ωB97M-V/SMD//B3LYP-D4 run on water-induced Sc–N bond scission in aqueous Sc(OH)F(H2O)-NHSc(OH)2(H2O) (a molecular model of ScN), hydrolysis in pure H₂O, 3 explicit waters in addition to the reactants (remark: this method missed its lab check; the change with temperature is unreliable; the metal has fewer neighbors than in many solids, so may react far more easily than its film; the metal may hold too few waters; ωB97M-V's barriers on metals are below measured ones; forms with a further bridge, which can be much lower, were left out) finished: Gibbs free energy barrier at 80 °C (largest rise from the reactants or any preceding minimum) = 65.5 kJ/mol, log10 of the per-bond transition state theory rate in s⁻¹ at 80 °C in pure H2O = 3.2, Gibbs free energy barrier at 160 °C (largest rise from the reactants or any preceding minimum) = 71.7 kJ/mol, log10 of the per-bond transition state theory rate in s⁻¹ at 160 °C in pure H2O = 4.3
ωB97M-V/SMD//B3LYP-D4 run on oxalic acid cleavage of the Ga-N bond in Ga(OH)2(H2O)-NHGa(OH)2(H2O), a cluster model of GaN, in aqueous solution, 3 additional explicit H₂O, etchant at 1 mol L⁻¹, path starting with binding of the new group at the metal center (remark: this method missed its lab check; the change with temperature is unreliable; rough, as its top isn't a saddle; the metal has fewer neighbors than in many solids, so may react far more easily than its film; the metal may hold too few waters; ωB97M-V's barriers on metals are below measured ones; forms with a further bridge, which can be much lower, were left out) finished: Gibbs free energy barrier at 80 °C (largest rise from the reactants or any preceding minimum) = 76.4 kJ/mol, log10 of the reaction rate per bond in 1/s from the Eyring equation at 80 °C with 1 M etchant = 1.6